DFT results

With r²SCAN+rVV10, we obtain for the reaction Al-N + HCl → Al-Cl + H-N of one molecule with one Al-N bond in amorphous Al3O3N (at one 1.97 Å bond picked for a low transition state and for a low product, with the attacked Al bonded to 2 O and 2 N, and the leaving N to 4 Al at angles of 106°, 113° and 117° to the bond, in the product) (remark: a learned potential made the glass; other bonds change too; the molecule falls apart with no barrier) an Al–N distance for the scissile bond (attacked to departing atom) of 4.26 Å, an Al(attacked)–Cl(molecule) distance of 2.24 Å, a separation of the migrating hydrogen from the molecule-derived chlorine of 3.72 Å and a distance between the leaving-group nitrogen and the transferring hydrogen of 1.04 Å.